Sb2SeTe2 in #62, neutral Sb vacancy (V_Sb) (2-fold site), 40-atom supercell, elemental reference states
functional: HSE
remark: doubtful: it includes the strain energy of another functional's geometry
ΔE_f: 2.10 eV

orthorhombic BeSiN2 in Pna21, Cu substituting for Si, 1 in 8
functional: DFT-LDA
net spin magnetic moment per cell: 2.999 μ_B
largest atomic spin magnetic moment: 0.844 μ_B

ZrWSi in Pnma, (100) surface, 10.4 Å film
functional: r2SCAN+rVV10
mean density of states in a window of roughly ±0.2 eV centred on E_F: 0.615 states/eV per atom

Ti3Ir2Zn3 in #189
functional: GGA-PBEsol
incompressibility: 154 GPa

η-AuSn4 in Ccce, (100) surface, 6.6 Å film
functional: GGA-PBEsol
surface energy σ: 0.55 J m⁻²

Co2BiO6 in P-31m
functional: HISS
largest atomic spin magnetic moment: 0.239 μ_B

Ta3C2 in #166, substitutional Sc impurity at the Ta site (Sc_Ta) (6-fold site), site fraction 1/21
functional: PET-OMat-S (machine-learned potential)
substitutional energy: -0.46 eV

CaPtH4 in #71, (110)-oriented surface, 12.0 Å slab
functional: r²SCAN
CBM depth below vacuum: 3.68 eV